compound  symmetry  case  theory  remark  result
one H atom on free-standing monolayer 1H-WSe2 with two Se vacancies, one in each face and as close as they can be  -  where it lands  HSE06-D3(BJ) on r²SCAN+rVV10 geometries  -  total spin magnetic moment 1 μB; calculated gap between the highest occupied and lowest unoccupied states at Γ for a sheet supercell of 79 atoms 0.90 eV
carbon adatom on CO-precovered iridium (211) (9.1 × 10¹⁴ CO per cm²)  -  1.09 nm² surface supercell  rev-vdW-DF2  this method missed its lab check on clean surfaces  formation energy (reference species: CH4(g), H2(g)) 1.73 eV; E_ads − E_ads(clean surface), positive if weaker 0.46 eV
surface reaction cyclo[C(CH2CH3)CH2CH2CH2CH2](ads) → cyclo[C(CH2CH3)CH2CH2CH2CH](ads) + H(ads) on RuAl(110) with mixed Al/Ru termination  -  -  optB88-vdW//rev-vdW-DF2  the same calculation in rev-vdW-DF2 missed its lab check  activation energy from the adsorbed reactant 0.02 eV
amorphous In-Ga mixed oxide with a molar In-to-Ga ratio of 2:1  -  O atom (bonded to 2 In and 1 Ga; 3.44 Å from the defect) at interstitial H (charge -1; as H on metal; nearest metals In at 1.9 Å, In at 1.9 Å, Ga at 2.3 Å, In at 3.2 Å and Ga at 3.3 Å)  HSE06 on r²SCAN geometries  such values missed their lab check; a learned potential made the glass; usually not the lowest form at this charge  C_Q (e²qQ/h) of ¹⁷O 4.86 MHz
polar o-phase Hf0.5Zr0.5O2 (Pca21, No. 29) with Se at an anion-site fraction of 3.12%  -  zero stress, single Hf16Zr16O62Se2 SQS, homogeneous polarization switching via the tetragonal phase  r²SCAN+rVV10  this method missed its lab check; the tetragonal structure is distorted; real films switch at far lower fields  ideal coercive field from the steepest point of the switching energy profile, forward 16.0 MV/cm; intrinsic coercive field for backward switching, from the steepest slope of the energy path 14.1 MV/cm
gaseous Sb(SH)2  -  name: bis(sulfanyl)antimony  binary-encounter-Bethe (BEB) theory on G0W0 levels//ωB97X-D3(BJ)  this method missed its lab check  maximum total EI cross section 14.0 Å²
polar orthorhombic (Pca21) ZrO2 with La on 12.5% of the cation sites and W on 6.25% of the cation sites  -  stress-free, one Zr26La4W2O64 SQS, most favourable unconstrained ferroelectric reversal path identified in a cell of 32 f.u.  PBEsol  not checked against measurements; the path passes a structure below both polar states; its saddle is one of uniform reversal  polarization reversal barrier 4.7 meV per formula unit
gas-phase abstraction Co(tmeda)Cl2 + CH3 → Co(CH3N(CH2)CH2CH2N(CH3)CH3)Cl2 + CH4  -  tmeda: tetramethylethylenediamine  r²SCAN-D4//ωB97X-D3(BJ)  the same calculation in ωB97M-V missed its lab check on transition metals' reaction enthalpies; spin-contaminated  298 K reaction enthalpy -108.2 kJ mol⁻¹
the reaction Ru(CH2CHCHCH2)(PhEt)* → Ru(PhEt)* + CH2CHCHCH2* on Ru(0001)  -  PhEt: ethylbenzene  optB88-vdW//rev-vdW-DF2  the same calculation in rev-vdW-DF2 missed its lab check; a bond is so stretched that an adsorbate may be little more than its pieces; DFT didn't follow the whole path  activation energy from the adsorbed reactant 0.75 eV
monoclinic Ga2O3  -  point defect Re_Ga, charge +1, spin 3/2, on the Ga site with 6 O at a mean 2.00 Å, about Cs symmetry, nucleus: Ga with 6 O at 1.91 to 2.14 Å, 3.15 Å from the atom with the most spin, mean of 2 alike  r²SCAN on HSE06 geometries  the isotropic part lacks core polarization; in a test radical the isotropic part was over 25% off the all-electron value  Fermi contact term for ⁶⁹Ga 43.1 MHz; ⁶⁹Ga anisotropic hyperfine parameter b (A∥ = a + 2b) 1.08 MHz
C  Fd-3m  Co on C's site at the 90° Shockley partial, Burgers vector 1/6⟨112⟩, line along ⟨110⟩, glide plane (111), core structure: glide set, with the double-period reconstruction, one defect per 10.1 Å of line  r2SCAN  -  nearest-neighbour distance of Co in the bulk, charge state 0 1.73 Å; net charge on the cobalt atom from Löwdin population analysis, for the bulk defect with total charge 0 0.88 e; Hirshfeld moment on the Co atom in the bulk crystal (q = 0) 0.50 μB; relaxation volume in the bulk, charge state 0 7.9 Å³
ZrN  Fm-3m  free-standing 2.98 nm thick (100) film, 13 atomic layers  r2SCAN  -  density of states at the Fermi level 0.315 states/(eV atom)